- F-atom loss on electron ionization of gaseous PtF₄ (products: PtF₃⁺ + F + 2 e⁻): ωB97M-V//ωB97X-D3(BJ) (remark: not checked against measurements; a ground state's spin is unsure) thermodynamic threshold (T = 0 K) 14.63 eV
- MoCl₅⁻ formation from gaseous MoCl₅(AsH₃) by electron-induced dipolar dissociation with loss of AsH₃⁺: r²SCAN-D4//ωB97X-D3(BJ) (remark: not checked against measurements) thermodynamic threshold (T = 0 K) 6.18 eV
- the gas-phase ion-pair formation e⁻ + GaCl2(NC4H8) → GaCl2⁻ + NC4H8⁺ (rearranged) + e⁻, ligand: pyrrolidino: ωB97M-V//ωB97X-D3(BJ) (remark: not checked against measurements) thermodynamic threshold (T = 0 K) 5.15 eV
- electron-impact fragmentation of Ni(CO)₃(PF₃) gas into the positive ion Ni(CO)₃⁺ and the negative ion PF₃⁻: r²SCAN-D4//ωB97X-D3(BJ) (remark: not checked against measurements; the double hybrid and the other functionals disagree) thermodynamic threshold (T = 0 K) 10.15 eV
- gas-phase DEA reaction BH(OH₂) + e⁻ → B(OH₂) + H⁻: ωB97M-V//ωB97X-D3(BJ) (remark: not checked against measurements; a structure keeps a stray imaginary mode; the neutral has a lower form) thermodynamic threshold (T = 0 K) 2.89 eV
- gas-phase DEA reaction RuOI₂ + e⁻ → RuOI + I⁻: r²SCAN-D4//ωB97X-D3(BJ) (remark: not checked against measurements; a ground state's spin is unsure) thermodynamic threshold (T = 0 K) -0.46 eV
- gas-phase electron-impact dissociative ionization WCl₂Br₂ + e⁻ → Br⁺ + WCl₂Br + 2e⁻: ωB97M-V//ωB97X-D3(BJ) (remark: not checked against measurements) thermodynamic threshold (T = 0 K) 14.83 eV
- gas-phase dissociative ionization e⁻ + Ni(CO)2(py) → Ni(CO)(py) + CO⁺ + 2 e⁻, py: pyridine: B2GP-PLYP-D3(BJ)//ωB97X-D3(BJ) (remark: not checked against measurements) thermodynamic threshold (T = 0 K) 15.44 eV
- gas-phase electron-impact dissociative ionization RhCl₂(NH₂) + e⁻ → Cl⁺ + RhCl(NH₂) + 2e⁻: CCSD(T)//ωB97X-D3(BJ) (remark: not checked against measurements; some of this molecule's thresholds have a large triples correction; a ground state's spin is unsure) thermodynamic threshold (T = 0 K) 15.84 eV
- Cl-atom loss on electron ionization of gaseous IrCl₃(OH) (products: IrCl₂(OH)⁺ + Cl + 2 e⁻): ωB97M-V//ωB97X-D3(BJ) (remark: not checked against measurements) thermodynamic threshold (T = 0 K) 11.49 eV
- dissociative attachment process e + MoI₅ → I + MoI₄⁻ in the gas phase: ωB97M-V//ωB97X-D3(BJ) (remark: not checked against measurements; unsure, as CCSD(T) disagrees) thermodynamic threshold (T = 0 K) -2.92 eV
- the gas-phase dissociative ionization e⁻ + AsMe2(NHMe) → AsMe(NHMe) + CH3⁺ + 2 e⁻: ωB97M-V//ωB97X-D3(BJ) (remark: not checked against measurements) thermodynamic threshold (T = 0 K) 12.34 eV
- the gas-phase dissociative electron attachment e⁻ + S(OH) → S + OH⁻: ωB97M-V//ωB97X-D3(BJ) (remark: not checked against measurements) thermodynamic threshold (T = 0 K) 1.67 eV
- gas-phase DEA reaction SiH₃(NCO) + e⁻ → SiH₂(NCO) + H⁻: ωB97M-V//ωB97X-D3(BJ) (remark: not checked against measurements) thermodynamic threshold (T = 0 K) 3.17 eV
- the gas-phase ion-pair formation e⁻ + V(O)Me → VMe⁺ + O⁻ + e⁻: r²SCAN-D4//ωB97X-D3(BJ) (remark: not checked against measurements; a structure keeps a stray imaginary mode) thermodynamic threshold (T = 0 K) 12.05 eV
- gas-phase dissociative ionization e⁻ + GaBr3(SMe2) → GaBr2(SMe2)⁺ + Br + 2 e⁻: PBE0-D3(BJ)//ωB97X-D3(BJ) (remark: not checked against measurements) thermodynamic threshold (T = 0 K) 10.10 eV
- electron-induced heterolytic cleavage NiOBr → NiBr⁺ + O⁻ in the gas phase: ωB97M-V//ωB97X-D3(BJ) (remark: not checked against measurements; unsure, as CCSD(T) disagrees; a ground state's spin is unsure) thermodynamic threshold (T = 0 K) 10.67 eV
- dissociative attachment process e + IrOI → I + IrO⁻ in the gas phase: ωB97M-V//ωB97X-D3(BJ) (remark: not checked against measurements; a ground state's spin is unsure; spin-contaminated) thermodynamic threshold (T = 0 K) 0.74 eV
- electron-impact cleavage of gaseous [ZnF₂]2 into the monomer cation ZnF₂⁺, a neutral ZnF₂ monomer and 2 outgoing electrons: ωB97M-V//ωB97X-D3(BJ) (remark: not checked against measurements) thermodynamic threshold (T = 0 K) 14.96 eV
- the gas-phase dissociative ionization e⁻ + Ir(EtCp)(C2H4) → Ir(EtCp)⁺ + C2H4 + 2 e⁻: PBE0-D3(BJ)//ωB97X-D3(BJ) (remark: not checked against measurements) thermodynamic threshold (T = 0 K) 9.32 eV
- gas-phase dissociative ionization e⁻ + SiH3(nPr) → SiH2(nPr) + H⁺ + 2 e⁻: r²SCAN-D4//ωB97X-D3(BJ) (remark: not checked against measurements) thermodynamic threshold (T = 0 K) 17.34 eV
- gas-phase dissociative electron attachment e⁻ + AsH2Me → AsHMe⁻ + H: PBE0-D3(BJ)//ωB97X-D3(BJ) (remark: not checked against measurements) thermodynamic threshold (T = 0 K) 2.16 eV
- gas-phase dissociative ionization e⁻ + RuCpH(CO) → RuCpH⁺ + CO + 2 e⁻: r²SCAN-D4//ωB97X-D3(BJ) (remark: not checked against measurements) thermodynamic threshold (T = 0 K) 9.54 eV
- gas-phase DEA channel ZrF₄(NH₃) + e⁻ → ZrF₄⁻ + NH₃: PBE0-D3(BJ)//ωB97X-D3(BJ) (remark: not checked against measurements) thermodynamic threshold (T = 0 K) 0.37 eV